Relaxed structures from a DFT study of these cases:
- F on N's site with added H near the interface of Si3N4 on the polar faces of GaN
- F on N's site near the interface of Si3N4 on the polar faces of GaN

They can include metastable forms and reference structures, such as a clean host or a free molecule. Learned potentials proposed many of the starting structures, and made any amorphous part.

A periodic cell (FGa75H22N145Si50, charge +3), relaxed in r2SCAN:
293
Lattice="11.4786 0 0 -0.4415 11.4701 0 -0.2932 -0.2245 23.9293" pbc="T T T"
H 7.219 10.335 0.021
N 10.155 1.24 0.44
N 0.028 6.63 0.547
N 9.182 4.405 0.685
N 1.678 0.439 0.85
N 6.989 1.978 0.811
N 3.833 2.721 0.834
N 0.756 3.569 0.833
N 6.131 4.987 0.758
N 2.154 8.861 0.817
N 10.528 9.638 0.772
N 4.297 11.104 0.78
N 3.047 5.779 0.895
N 8.306 7.354 0.928
N 5.262 8.088 0.912
N 7.411 10.421 1.011
Ga 8.742 2.503 1.222
Ga 0.392 1.688 1.337
Ga 1.769 7.036 1.341
Ga 10.139 7.839 1.324
Ga 9.23 10.987 1.284
Ga 6.516 0.287 1.424
Ga 3.366 0.915 1.431
Ga 5.68 3.18 1.381
Ga 2.568 4.075 1.445
Ga 10.947 4.878 1.401
Ga 7.847 5.556 1.44
Ga 4.754 6.248 1.356
Ga 3.892 9.362 1.446
Ga 0.825 10.19 1.357
Ga 7.023 8.631 1.515
N 0.349 1.745 3.329
N 8.792 2.507 3.263
N 10.963 4.835 3.333
N 1.685 7.096 3.346
N 10.1 7.849 3.308
N 0.803 10.128 3.35
N 9.214 10.941 3.285
N 6.522 0.204 3.394
N 3.465 0.955 3.398
N 5.645 3.269 3.361
N 2.561 4.003 3.401
N 7.872 5.553 3.379
N 4.809 6.311 3.392
N 3.893 9.375 3.411
N 7.004 8.621 3.47
Ga 5.222 8.09 3.784
Ga 7.011 2.008 3.924
Ga 3.003 5.803 3.935
Ga 10.519 9.652 3.948
Ga 1.67 0.458 3.959
Ga 10.088 1.243 3.966
Ga 3.894 2.742 4.004
Ga 0.793 3.508 3.975
Ga 9.214 4.262 3.96
Ga 6.11 5.021 3.992
Ga -0.057 6.597 3.993
Ga 8.36 7.326 3.983
Ga 2.092 8.865 3.987
Ga 7.455 10.46 3.964
Ga 4.337 11.183 4.023
N 10.089 1.226 5.941
N 7.005 1.989 5.912
N 0.799 3.508 5.941
N 9.214 4.273 5.925
N 3.012 5.812 5.924
N 2.099 8.874 5.948
N 10.502 9.642 5.927
N 7.439 10.441 5.936
N 1.679 0.457 5.95
N 3.901 2.762 5.967
N 6.128 5.036 5.952
N -0.058 6.573 5.952
N 8.342 7.335 5.961
F 5.247 8.116 5.981
N 4.338 11.181 5.979
Ga 6.548 0.236 6.601
Ga 3.416 1.01 6.617
Ga 0.369 1.734 6.617
Ga 8.761 2.487 6.569
Ga 5.678 3.215 6.589
Ga 2.544 4.003 6.593
Ga 10.978 4.779 6.583
Ga 7.899 5.532 6.556
Ga 1.707 7.084 6.59
Ga 10.142 7.867 6.582
Ga 7.217 8.702 6.587
Ga 0.756 10.173 6.618
Ga 9.226 10.938 6.604
Ga 4.718 6.054 6.663
Ga 3.675 9.575 6.677
N 6.777 8.802 8.443
N 8.752 2.454 8.522
N 5.66 3.264 8.536
N 2.574 4.023 8.549
N 10.999 4.781 8.539
N 7.902 5.505 8.493
N 4.797 6.3 8.535
N 1.76 7.096 8.525
N 10.182 7.889 8.536
N 3.817 9.403 8.54
N 6.513 0.238 8.552
N 3.429 0.982 8.567
N 0.378 1.724 8.588
N 0.782 10.153 8.584
N 9.192 10.889 8.563
H 7.303 8.121 8.975
Ga 9.242 4.196 9.14
Ga 10.09 1.209 9.21
Ga 6.977 2.007 9.206
Ga 3.892 2.759 9.232
Ga 6.14 5.014 9.201
Ga 3.006 5.782 9.229
Ga 0.043 6.561 9.153
Ga 5.074 8.107 9.153
Ga 7.419 10.515 9.23
Ga 4.299 11.187 9.211
Ga 1.693 0.447 9.293
Ga 0.839 3.496 9.259
Ga 8.751 6.969 9.284
Ga 2.072 8.874 9.261
Ga 10.529 9.692 9.325
N 8.357 7.36 11.045
N 10.054 1.235 11.137
N 9.196 4.342 11.05
N 6.135 4.986 11.123
N 3.004 5.799 11.149
N -0.057 6.63 11.058
N 5.23 8.051 11.053
N 4.271 11.097 11.123
N 6.988 1.968 11.158
N 3.892 2.756 11.173
N 0.827 3.522 11.241
N 2.139 8.832 11.19
N 7.42 10.398 11.16
N 1.705 0.422 11.254
N 10.545 9.747 11.329
Ga 6.463 0.169 11.746
Ga 8.772 2.558 11.721
Ga 10.964 4.858 11.683
Ga 4.788 6.253 11.73
Ga 6.984 8.591 11.7
Ga 5.655 3.207 11.811
Ga 7.852 5.592 11.778
Ga 1.679 7.048 11.847
Ga 10.126 7.913 11.783
Ga 3.922 9.294 11.79
Ga 3.466 0.966 11.888
Ga 0.346 1.703 11.867
Ga 9.119 11.008 11.922
Ga 2.602 4.043 11.952
Ga 0.933 10.112 12.048
H 3.666 1.095 13.449
H 0.207 1.496 13.396
N 6.106 0.012 13.566
N 8.953 2.95 13.557
N 10.801 5.194 13.597
N 5.019 6.102 13.605
N 10.005 7.813 13.648
N 6.99 8.265 13.569
N 8.089 5.768 13.656
N 1.407 7.123 13.748
N 4.067 8.686 13.742
N 2.957 4.279 13.805
N 9.039 -0.019 13.933
N 5.588 3.131 13.874
H -0.01 4.525 14.027
N 1.569 9.811 13.957
H 6.559 3.386 14.093
Si 9.162 4.565 14.11
H 4.27 9.616 14.144
Si 8.406 7.419 14.169
Si 5.502 7.608 14.207
Si -0.208 6.827 14.293
Si 4.56 4.649 14.375
H 0.462 2.646 14.473
Si 2.387 8.333 14.498
H 9.338 10.959 14.498
Si 5.63 1.336 14.624
Si 6.972 11.17 14.633
Si 8.855 1.715 14.728
N 0.558 3.402 15.153
N 7.282 1.369 15.296
Si 2.182 3.904 15.282
Si 0.9 10.597 15.258
N 1.53 0.803 15.504
N 10.675 10.639 15.675
N 3.382 2.737 15.848
N 9.212 4.315 15.768
N 4.67 0.46 15.912
N 10.115 1.831 15.912
N 5.702 7.648 15.907
N 8.472 7.857 15.861
N 6.596 10.165 15.929
N -0.383 6.781 16.026
N 4.719 4.833 16.095
Si 10.629 3.453 16.193
N 2.814 8.038 16.17
Si -0.09 0.796 16.292
Si 3.028 1.176 16.285
H 9.04 5.096 16.389
N 1.96 5.256 16.4
Si 7.045 8.583 16.459
Si 9.808 7.579 16.911
Si 4.383 7.923 16.91
N 1.293 10.017 16.891
Si 5.279 10.858 16.933
Si 4.548 3.34 16.994
H 6.448 2.074 17.091
Si 3.453 5.392 17.212
Si 0.51 5.745 17.169
Si -0.36 10.186 17.3
N 4.253 9.572 17.533
N 11.088 4.204 17.628
Si 2.516 9.166 17.612
N 5.705 2.36 17.733
H 6.811 6.038 17.846
N 2.596 1.35 17.929
N 10.306 8.908 17.945
N -0.136 0.305 18.006
N 9.399 6.426 18.094
N 4.071 6.696 18.107
N 6.86 0.112 18.178
N 3.501 3.999 18.203
N 7.09 8.76 18.163
H 2.05 0.608 18.342
N 0.609 6.745 18.598
H 8.746 2.135 18.658
Si 7.928 5.983 18.803
Si 2.672 2.728 18.939
Si 7.379 10.354 18.891
N 9.649 2.198 19.121
Si 10.068 3.879 19.065
Si 5.922 1.265 19.161
N 8.361 4.418 19.343
N 2.113 8.848 19.342
Si 10.366 0.676 19.417
Si 10.568 6.507 19.38
N 8.985 10.664 19.509
Si 6.505 8.116 19.728
Si 10.116 9.291 19.651
Si 4.28 6.273 19.833
Si 1.611 7.266 19.948
N 4.983 -0.075 19.962
N 1.299 3.024 19.969
N 3.812 2.297 20.126
N 10.932 4.975 20.089
N 5.434 4.898 20.181
N 2.57 5.857 20.279
N 7.501 6.853 20.258
N 9.902 7.766 20.327
N 4.897 7.918 20.283
N 6.644 9.746 20.327
N 6.403 2.464 20.382
Si 7.118 4.028 20.435
N 2.146 0.315 20.511
Si 1.133 4.652 20.613
N -0.025 9.883 20.608
Si 1.719 10.061 20.588
Si 3.778 0.737 20.793
Si 4.898 3.362 20.756
Si 4.784 9.725 20.808
N 10.991 0.934 21.136
Si 1.133 1.593 21.051
H -0.386 10.695 21.124
Si 8.694 7.371 21.474
H 0.168 8.236 21.529
N 0.71 7.371 21.573
N 3.139 9.869 21.688
Si 7.265 10.086 21.921
N 8.365 0.28 22.144
N 7.364 4.3 22.178
N 0.782 4.831 22.329
N 8.205 8.737 22.346
H 7.551 0.839 22.428
N 4.516 3.64 22.418
N 9.547 6.027 22.374
N 5.535 10.137 22.422
N 4.079 0.94 22.476
Si 9.802 1.26 22.474
N 1.672 2.295 22.542
N 10.118 3.034 22.521
H 5.493 6.135 22.574
Si -0.163 6.236 22.634
Si 8.971 4.397 22.826
Si 5.789 4.728 22.92
Si 4.051 10.828 22.945
Si 3.424 2.408 23.032
Si 0.378 3.351 23.032
H 1.914 8.634 23.722
H 10.155 9.39 23.679
H 7.966 7.287 23.842
H 5.013 7.93 23.819

A periodic cell (FGa75H22N145Si50, charge +3), relaxed in r2SCAN:
293
Lattice="11.4786 0 0 -0.4415 11.4701 0 -0.2932 -0.2245 23.9293" pbc="T T T"
H 7.207 10.366 0.003
N 10.164 1.244 0.435
N 0.031 6.625 0.539
N 9.186 4.403 0.676
N 6.996 1.984 0.794
N 3.837 2.72 0.833
N 0.764 3.568 0.829
N 6.136 4.987 0.753
N 2.159 8.859 0.84
N 10.524 9.636 0.757
N 4.306 11.099 0.782
N 1.684 0.44 0.861
N 3.055 5.78 0.915
N 8.32 7.343 0.909
N 5.278 8.085 0.906
N 7.415 10.43 0.991
Ga 8.747 2.506 1.214
Ga 0.395 1.692 1.337
Ga 1.764 7.024 1.322
Ga 10.147 7.834 1.311
Ga 0.816 10.193 1.326
Ga 9.23 10.998 1.265
Ga 6.529 0.298 1.417
Ga 3.376 0.913 1.428
Ga 5.686 3.18 1.376
Ga 2.572 4.07 1.447
Ga 10.946 4.868 1.389
Ga 7.853 5.55 1.435
Ga 4.767 6.245 1.355
Ga 3.911 9.352 1.418
Ga 7.054 8.636 1.478
N 0.359 1.744 3.328
N 8.801 2.512 3.253
N 10.954 4.802 3.321
N 1.656 7.054 3.338
N 10.127 7.847 3.297
N 0.742 10.157 3.329
N 9.199 10.969 3.266
N 6.561 0.233 3.384
N 3.471 0.952 3.397
N 5.65 3.263 3.357
N 2.566 4.009 3.403
N 7.876 5.551 3.37
N 4.82 6.309 3.391
N 7.096 8.627 3.429
N 4.15 9.426 3.384
Ga 5.384 8.027 3.805
Ga 7.034 2.024 3.936
Ga 1.677 0.471 3.978
Ga 10.093 1.258 3.974
Ga 3.898 2.749 4.012
Ga 0.8 3.502 3.986
Ga 9.204 4.254 3.971
Ga 6.121 5.006 4
Ga 3.018 5.799 3.958
Ga -0.109 6.527 4.006
Ga 8.395 7.311 3.988
H 3.431 9.116 4.025
Ga 10.435 9.676 3.951
Ga 7.463 10.467 3.974
Ga 4.401 11.273 4.048
Ga 1.609 8.738 4.114
N 10.091 1.234 5.942
N 7.011 1.981 5.917
N 0.798 3.511 5.943
N 9.208 4.278 5.925
N 6.125 5.028 5.946
N 3.012 5.81 5.93
N 8.35 7.333 5.937
F 5.228 8.12 5.918
N 10.508 9.647 5.919
N 7.45 10.43 5.933
N 1.684 0.457 5.954
N 3.902 2.756 5.968
N -0.062 6.574 5.953
N 2.091 8.863 5.952
N 4.346 11.176 5.98
Ga 6.569 0.223 6.624
Ga 3.422 1.007 6.635
Ga 0.369 1.74 6.633
Ga 8.763 2.497 6.595
Ga 5.684 3.206 6.602
Ga 2.545 3.994 6.611
Ga 10.968 4.774 6.607
Ga 7.894 5.541 6.584
Ga 1.699 7.049 6.639
Ga 10.134 7.869 6.616
Ga 9.229 10.95 6.622
Ga 4.721 6.036 6.684
Ga 7.259 8.701 6.652
Ga 3.701 9.559 6.685
Ga 0.744 10.196 6.66
N 8.756 2.495 8.535
N 5.664 3.238 8.539
N 10.991 4.788 8.542
N 7.878 5.563 8.502
N 4.786 6.286 8.542
N 1.713 7.086 8.547
N 10.105 7.905 8.548
N 6.991 8.627 8.508
N 3.88 9.354 8.532
N 6.544 0.193 8.561
N 3.443 0.964 8.572
N 0.386 1.726 8.592
N 2.575 4.019 8.555
N 0.809 10.145 8.595
N 9.208 10.907 8.566
Ga 9.208 4.293 9.15
Ga 5.229 8.081 9.146
Ga 10.084 1.23 9.218
Ga 6.996 1.984 9.212
Ga 3.896 2.751 9.242
Ga 6.146 5 9.196
Ga 2.991 5.789 9.242
Ga -0.067 6.591 9.166
Ga 8.343 7.335 9.153
Ga 7.444 10.418 9.228
Ga 4.32 11.161 9.213
Ga 1.7 0.447 9.308
Ga 0.828 3.509 9.267
Ga 2.108 8.851 9.265
Ga 10.534 9.682 9.322
N 8.342 7.376 11.043
N 10.059 1.239 11.142
N 9.197 4.341 11.057
N 6.14 4.981 11.119
N -0.06 6.632 11.066
N 5.242 8.046 11.058
N 4.276 11.087 11.121
N 6.991 1.961 11.159
N 3.896 2.751 11.177
N 0.828 3.523 11.245
N 3.006 5.798 11.156
N 2.148 8.829 11.188
N 7.427 10.394 11.166
N 1.71 0.42 11.26
N 10.55 9.741 11.324
Ga 6.474 0.16 11.741
Ga 8.774 2.564 11.718
Ga 10.96 4.863 11.681
Ga 7.872 5.62 11.744
Ga 4.797 6.25 11.727
Ga 6.996 8.586 11.721
Ga 5.664 3.209 11.807
Ga 1.673 7.045 11.843
Ga 10.093 7.896 11.755
Ga 3.934 9.279 11.782
Ga 3.474 0.958 11.889
Ga 0.348 1.705 11.87
Ga 9.125 11.003 11.912
Ga 2.604 4.043 11.952
Ga 0.929 10.101 12.042
H 0.213 1.497 13.4
H 3.679 1.089 13.45
N 6.108 0.006 13.562
N 8.95 2.949 13.558
N 10.798 5.196 13.597
N 8.086 5.773 13.643
N 5.02 6.1 13.606
N 10.002 7.817 13.638
N 6.987 8.277 13.594
N 1.407 7.122 13.747
N 4.067 8.681 13.743
N 2.961 4.274 13.806
N 9.04 -0.019 13.932
N 5.591 3.128 13.874
H -0.012 4.53 14.025
N 1.571 9.81 13.955
H 6.563 3.382 14.091
Si 9.154 4.57 14.101
H 4.27 9.614 14.138
Si 8.406 7.418 14.164
Si 5.503 7.606 14.209
Si -0.213 6.832 14.281
Si 4.566 4.647 14.372
H 0.46 2.652 14.467
Si 2.388 8.33 14.494
H 9.339 10.958 14.494
Si 5.633 1.332 14.616
Si 6.973 11.163 14.628
Si 8.854 1.712 14.723
N 0.56 3.401 15.155
N 7.282 1.363 15.296
Si 2.184 3.901 15.279
Si 0.903 10.597 15.254
N 1.533 0.803 15.504
N 10.678 10.641 15.673
N 9.21 4.319 15.762
N 4.672 0.458 15.911
N 10.113 1.832 15.912
N 3.383 2.735 15.852
N 5.701 7.642 15.913
N 8.475 7.854 15.862
N 6.598 10.163 15.931
N -0.379 6.784 16.022
N 4.724 4.83 16.095
Si 10.626 3.456 16.185
N 2.815 8.039 16.172
Si -0.088 0.799 16.285
Si 3.032 1.173 16.283
H 9.043 5.104 16.379
N 1.964 5.252 16.401
Si 7.046 8.58 16.452
Si 9.812 7.579 16.904
Si 4.383 7.923 16.91
N 1.296 10.021 16.891
Si 5.281 10.856 16.927
Si 4.552 3.337 16.992
H 6.446 2.065 17.084
Si 3.458 5.389 17.209
Si 0.512 5.747 17.16
Si -0.357 10.188 17.295
N 4.256 9.572 17.537
N 11.087 4.205 17.623
Si 2.519 9.167 17.606
N 5.71 2.357 17.732
H 6.812 6.039 17.846
N 2.603 1.344 17.931
N 10.311 8.909 17.943
N -0.133 0.307 18.004
N 9.403 6.428 18.092
N 4.072 6.694 18.108
N 6.865 0.109 18.178
N 3.508 3.998 18.206
N 7.094 8.757 18.161
H 2.049 0.605 18.337
H 8.758 2.134 18.635
N 0.614 6.743 18.595
Si 7.933 5.984 18.797
Si 2.676 2.726 18.934
Si 7.384 10.35 18.885
N 9.649 2.198 19.124
Si 10.072 3.879 19.058
Si 5.932 1.262 19.156
N 8.364 4.419 19.34
N 2.118 8.848 19.342
Si 10.368 0.676 19.408
Si 10.573 6.506 19.373
N 8.989 10.663 19.51
Si 10.123 9.29 19.646
Si 6.508 8.115 19.721
Si 4.282 6.273 19.829
Si 1.617 7.265 19.94
N 4.99 -0.074 19.965
N 1.301 3.022 19.965
N 3.805 2.3 20.136
N 10.935 4.974 20.087
N 5.437 4.899 20.185
N 2.573 5.855 20.28
N 7.505 6.854 20.255
N 9.91 7.765 20.324
N 4.901 7.917 20.283
N 6.648 9.744 20.324
N 6.403 2.464 20.38
Si 7.12 4.028 20.428
N 2.152 0.311 20.515
Si 1.138 4.652 20.604
N -0.02 9.881 20.61
Si 1.723 10.057 20.587
Si 3.783 0.738 20.792
Si 4.9 3.362 20.753
Si 4.79 9.722 20.804
Si 1.138 1.592 21.045
N 10.996 0.934 21.131
H -0.381 10.695 21.122
Si 8.699 7.372 21.464
H 0.173 8.236 21.527
N 0.716 7.372 21.575
N 3.145 9.864 21.693
Si 7.275 10.085 21.913
N 8.372 0.281 22.142
N 7.368 4.299 22.174
N 0.79 4.829 22.325
N 8.216 8.738 22.344
H 7.556 0.841 22.416
N 4.519 3.64 22.419
N 9.551 6.026 22.369
N 5.544 10.136 22.422
N 4.083 0.938 22.479
Si 9.809 1.262 22.46
N 1.676 2.291 22.541
N 10.124 3.035 22.517
H 5.497 6.137 22.575
Si -0.16 6.233 22.618
Si 8.975 4.397 22.816
Si 5.794 4.728 22.912
Si 4.06 10.827 22.939
Si 3.428 2.408 23.028
Si 0.384 3.35 23.024
H 1.929 8.632 23.744
H 10.132 9.381 23.665
H 7.991 7.26 23.821
H 5.031 7.913 23.811

A periodic cell (FGa75H22N145Si50, charge +3), relaxed in r2SCAN:
293
Lattice="11.4786 0 0 -0.4415 11.4701 0 -0.2932 -0.2245 23.9293" pbc="T T T"
H 7.246 10.41 0.001
N 10.161 1.25 0.439
N 0.038 6.633 0.544
N 9.187 4.407 0.672
N 6.152 4.978 0.703
Ga 4.764 6.315 0.749
N 1.68 0.45 0.839
N 6.99 1.991 0.798
N 3.838 2.732 0.818
N 0.774 3.583 0.83
N 5.279 8.159 0.803
N 2.145 8.873 0.8
N 10.528 9.646 0.768
N 4.301 11.121 0.767
N 8.314 7.357 0.9
N 3.075 5.817 1.019
N 7.421 10.449 0.995
Ga 8.744 2.508 1.226
Ga 0.396 1.698 1.342
Ga 10.144 7.847 1.323
Ga 9.242 11.003 1.294
Ga 6.518 0.302 1.427
Ga 3.364 0.923 1.431
Ga 5.677 3.184 1.378
Ga 10.951 4.881 1.402
Ga 7.858 5.566 1.423
Ga 1.748 7.072 1.366
Ga 3.872 9.391 1.426
Ga 0.819 10.206 1.362
Ga 2.584 4.067 1.453
Ga 7.059 8.655 1.477
N 0.346 1.749 3.325
N 8.788 2.513 3.259
N 5.637 3.265 3.349
N 10.959 4.841 3.33
N 1.658 7.111 3.346
N 10.09 7.858 3.296
N 0.803 10.134 3.346
N 9.222 10.952 3.282
N 6.521 0.205 3.388
N 3.458 0.973 3.391
N 2.55 4.004 3.396
N 7.869 5.558 3.354
N 7.027 8.644 3.416
N 3.868 9.412 3.373
N 4.798 6.382 3.744
Ga 5.248 8.224 3.744
Ga 7.015 2.001 3.937
Ga 2.919 5.795 3.945
Ga 1.666 0.463 3.973
Ga 10.087 1.251 3.979
Ga 3.885 2.748 4.025
Ga 0.777 3.506 3.988
Ga 9.214 4.265 3.971
Ga 6.162 4.968 3.999
Ga -0.087 6.606 4.012
Ga 8.354 7.332 3.989
Ga 2.085 8.875 4.008
Ga 10.519 9.657 3.961
Ga 7.471 10.473 3.976
Ga 4.33 11.212 4.034
H 4.828 6.446 4.761
N 10.083 1.231 5.942
N 7.006 1.974 5.912
N 0.781 3.504 5.941
N 9.197 4.281 5.922
N 2.985 5.79 5.949
N 8.327 7.333 5.933
F 5.254 8.235 5.934
N 10.51 9.643 5.923
N 7.451 10.429 5.931
N 1.677 0.454 5.95
N 3.892 2.754 5.974
N 6.115 5.009 5.963
N -0.072 6.579 5.956
N 2.118 8.864 5.954
N 4.338 11.175 5.978
Ga 6.558 0.212 6.613
Ga 3.416 0.993 6.632
Ga 0.362 1.727 6.632
Ga 8.758 2.495 6.591
Ga 5.678 3.181 6.612
Ga 2.518 3.979 6.621
Ga 10.961 4.784 6.601
Ga 7.884 5.543 6.592
Ga 1.689 7.08 6.624
Ga 10.121 7.872 6.609
Ga 7.222 8.698 6.644
Ga 0.767 10.163 6.629
Ga 9.231 10.939 6.616
Ga 3.716 9.543 6.688
Ga 4.678 5.937 6.778
N 8.75 2.491 8.533
N 5.659 3.229 8.547
N 10.986 4.784 8.54
N 7.872 5.559 8.509
N 1.708 7.083 8.545
N 10.096 7.899 8.545
N 6.985 8.619 8.508
N 3.886 9.348 8.545
N 6.54 0.187 8.556
N 3.439 0.958 8.572
N 0.38 1.719 8.592
N 2.567 4.01 8.564
N 4.777 6.266 8.594
N 0.809 10.138 8.585
N 9.204 10.901 8.563
Ga 9.206 4.288 9.149
Ga 10.078 1.223 9.212
Ga 6.994 1.972 9.212
Ga 3.888 2.74 9.247
Ga 6.153 4.982 9.219
Ga -0.072 6.59 9.159
Ga 8.338 7.334 9.153
Ga 5.227 8.08 9.155
Ga 7.441 10.41 9.221
Ga 4.317 11.153 9.211
Ga 1.695 0.435 9.299
Ga 0.817 3.5 9.267
Ga 2.963 5.783 9.259
Ga 2.108 8.849 9.26
Ga 10.536 9.677 9.308
N 8.338 7.37 11.045
N 10.055 1.233 11.139
N 9.194 4.334 11.058
N 6.139 4.97 11.135
N -0.064 6.626 11.064
N 5.241 8.038 11.067
N 4.273 11.082 11.122
N 6.989 1.952 11.161
N 3.892 2.744 11.182
N 0.823 3.516 11.247
N 2.998 5.791 11.169
N 2.145 8.823 11.188
N 7.424 10.386 11.162
N 1.707 0.414 11.258
N 10.548 9.735 11.318
Ga 6.471 0.151 11.738
Ga 8.772 2.558 11.716
Ga 10.957 4.858 11.677
Ga 7.872 5.614 11.747
Ga 4.792 6.242 11.729
Ga 6.994 8.58 11.722
Ga 5.661 3.196 11.811
Ga 1.666 7.043 11.843
Ga 10.091 7.891 11.751
Ga 3.93 9.274 11.78
Ga 3.471 0.95 11.888
Ga 0.344 1.697 11.866
Ga 9.123 10.995 11.901
Ga 2.598 4.034 11.954
Ga 0.926 10.096 12.034
H 0.207 1.492 13.398
H 3.687 1.084 13.452
N 6.107 -0.006 13.561
N 8.947 2.942 13.559
N 10.796 5.19 13.596
N 8.085 5.767 13.647
N 5.019 6.093 13.609
N 10.002 7.812 13.637
N 6.987 8.272 13.597
N 1.406 7.114 13.749
N 4.066 8.673 13.745
N 2.961 4.264 13.808
N 9.038 -0.026 13.931
N 5.589 3.117 13.876
H -0.012 4.525 14.02
N 1.57 9.803 13.954
H 6.562 3.37 14.093
Si 9.153 4.563 14.1
H 4.269 9.608 14.137
Si 8.407 7.412 14.162
Si 5.502 7.599 14.208
Si -0.214 6.826 14.278
Si 4.566 4.638 14.37
H 0.458 2.646 14.461
Si 2.388 8.324 14.491
H 9.336 10.95 14.488
Si 5.629 1.321 14.61
Si 6.972 11.153 14.625
Si 8.85 1.703 14.721
N 0.559 3.392 15.153
Si 0.901 10.589 15.25
N 7.278 1.353 15.295
Si 2.183 3.891 15.277
N 1.529 0.796 15.5
N 10.676 10.632 15.674
N 9.21 4.314 15.763
N 4.668 0.447 15.91
N 10.109 1.825 15.913
N 3.38 2.727 15.854
N 5.702 7.632 15.913
N 8.478 7.848 15.862
N 6.597 10.153 15.929
N -0.376 6.778 16.022
N 4.725 4.82 16.095
Si 10.625 3.448 16.181
N 2.814 8.031 16.173
Si -0.092 0.792 16.282
Si 3.028 1.163 16.279
H 9.048 5.101 16.377
N 1.966 5.243 16.401
Si 7.047 8.57 16.45
Si 9.816 7.575 16.901
Si 4.383 7.915 16.907
N 1.298 10.018 16.89
Si 5.28 10.845 16.92
Si 4.551 3.327 16.988
H 6.444 2.054 17.072
Si 3.46 5.381 17.204
Si 0.514 5.74 17.157
Si -0.355 10.183 17.294
N 4.258 9.563 17.538
N 11.09 4.198 17.62
Si 2.519 9.161 17.602
N 5.71 2.345 17.725
H 6.814 6.037 17.84
N 2.594 1.337 17.926
N 10.316 8.902 17.944
N -0.135 0.3 18.003
N 9.409 6.424 18.091
N 4.074 6.685 18.106
N 6.869 0.097 18.172
N 3.512 3.992 18.208
N 7.096 8.747 18.161
H 2.035 0.601 18.331
H 8.779 2.123 18.601
N 0.619 6.731 18.598
Si 7.938 5.981 18.788
Si 2.669 2.72 18.925
Si 7.386 10.34 18.882
Si 5.934 1.246 19.142
N 9.65 2.19 19.125
Si 10.078 3.87 19.05
N 8.367 4.409 19.315
N 2.118 8.842 19.339
Si 10.368 0.668 19.41
Si 10.576 6.499 19.372
N 8.988 10.654 19.512
Si 10.124 9.284 19.644
Si 6.512 8.105 19.72
Si 4.282 6.267 19.821
Si 1.62 7.261 19.94
N 4.989 -0.085 19.957
N 1.299 3.018 19.963
N 3.802 2.289 20.121
N 10.932 4.966 20.088
N 5.446 4.892 20.19
N 2.579 5.851 20.285
N 7.509 6.842 20.253
N 9.914 7.759 20.325
N 4.905 7.905 20.285
N 6.647 9.736 20.322
N 6.404 2.451 20.364
Si 7.129 4.008 20.396
N 2.148 0.305 20.51
Si 1.136 4.647 20.603
N -0.021 9.875 20.61
Si 1.721 10.051 20.582
Si 4.901 3.347 20.727
Si 3.78 0.729 20.779
Si 4.788 9.714 20.797
Si 1.135 1.587 21.042
N 10.995 0.928 21.134
H -0.381 10.688 21.124
Si 8.703 7.362 21.462
H 0.18 8.235 21.526
N 0.723 7.37 21.575
N 3.144 9.859 21.685
Si 7.273 10.072 21.911
N 8.373 0.268 22.149
N 7.397 4.283 22.142
N 0.801 4.832 22.329
N 8.206 8.721 22.343
H 7.561 0.823 22.444
N 4.527 3.618 22.4
N 9.56 6.022 22.37
N 5.538 10.115 22.422
N 4.087 0.933 22.462
Si 9.813 1.253 22.471
N 1.68 2.292 22.535
N 10.138 3.031 22.519
H 5.429 6.085 22.595
Si -0.151 6.237 22.628
Si 8.998 4.392 22.815
Si 5.84 4.656 22.861
Si 4.055 10.826 22.932
Si 3.426 2.393 23.016
Si 0.392 3.352 23.028
H 5.095 8.225 23.747
H 1.888 8.642 23.705
H 10.158 9.402 23.675
H 7.991 7.294 23.814
